Experiment gives NbO2 (I41/a) an electronic permittivity of 7.2 (low-temperature phase (distorted rutile), in the basal plane, 298 K, IR reflectance oscillator fit). r2SCAN predicts that alpha-niobium dioxide has an electronic part of the relative permittivity at the r²SCAN level of 9.74. r2SCAN gives Sr2HfTaO6 (P21/c) a magnetic moment per atom of 0.00 μB per atom. r2SCAN0 predicts that CaTeF6 (R3m) has a computed direct band gap of 7.68 eV and a density ρ of 3.24 g cm⁻³. r2SCAN predicts that Tc2NiRu (Cmcm) has a G-modulus of 155 GPa and a Young modulus of 400 GPa.